DFT results

uncovered (110) face of tantalum, surface Ta atom (bonded to H and 10 Ta, and to C of the adsorbate; level with the adsorbate-free surface's top heavy atom; one of 3 alike) beside reacted GaMe3 (split into CH3Ga (on Ta) and 2 × CH3 (on Ta)), adsorbed at an areal density of 0.81/nm² / PBEsol ΔSCF on r²SCAN+rVV10 geometries (remark: its lab check passed, but had no case like this; other products may be lower) / E_B(Ta 4f7/2) (E_F = 0, calibrated to one experimental line): 22.03 eV / E_B(Ta 4f7/2) − E_B(substrate Ta 4f7/2): 0.46 eV
clean β-Si₃N₄(0001) slab, Ta atom (bonded to 5 N, and to N of the surface) of intact adsorbed Ta(NMe2)5, adsorbed at an areal density of 0.67/nm² / r²SCAN ΔSCF on r²SCAN+rVV10 geometries (remark: its lab check passed, but had no case like this; the surface is metastable, as it has a lower form; its calibration, in a metal, may not carry over; at best metastable, as a reacted form is lower; less sure, as electrons probably drifted into a level that the hole pulls down; less sure for a transition metal in a compound) / Ta 4f7/2 core-level binding energy (CLBE, from the surface's pre-adsorption vacuum level, aligned to one measured peak): 31.41 eV
bare cubic TaN(100), distorted, surface Ta atom (bonded to 5 N, and to O of the adsorbate; 0.6 Å below the adsorbate-free surface's top heavy atom; one of 2 alike) beside intact adsorbed EtCOOH, coverage 0.65 per nm² / r²SCAN ΔSCF on r²SCAN+rVV10 geometries (remark: its lab check passed, but had no case like this; the thin slab distorts; the surface is metastable, as it has a lower form; the slab is probably too thin, so it may be 0.4 eV off; its calibration, in a metal, may not carry over; at best metastable, as a reacted form is lower) / E_B(Ta 4f7/2) (E_F = 0, calibrated to one experimental line): 23.90 eV
amorphous InGaZnO4 with 6.9 OH per nm², Ta atom (in C6H18N3Ta; bonded to 3 N, and to 2 O of the surface) of the adsorbed product of the step O-H* + O-Ta(NMe2)4* → (O)2Ta(NMe2)3* + HNMe2 (earlier: Ta(NMe2)5 binds at O-H and loses NMe2 as HNMe2), coverage 0.86 per nm² / r²SCAN ΔSCF on r²SCAN+rVV10 geometries (remark: its lab check passed, but had no case like this; one small patch, and a learned potential made the glass; the surface is metastable, as it has a lower form; its calibration, in a metal, may not carry over; the product may have lower forms; less sure for a transition metal in a compound) / Ta 4f7/2 core-level binding energy (CLBE, from the surface's pre-adsorption vacuum level, aligned to one measured peak): 30.33 eV
uncovered (110) face of tungsten, Ta atom (bonded to 5 Cl, and to 3 W of the surface) of intact adsorbed TaCl5, adsorbed at an areal density of 0.88/nm² / r²SCAN ΔSCF on r²SCAN+rVV10 geometries (remark: its lab check passed, but had no case like this; partly dissociated, with a bond stretched by over 18%; its calibration, in a metal, may not carry over; at best metastable, as a reacted form is lower; less sure for a transition metal in a compound) / E_B(Ta 4f7/2) (E_F = 0, calibrated to one experimental line): 23.85 eV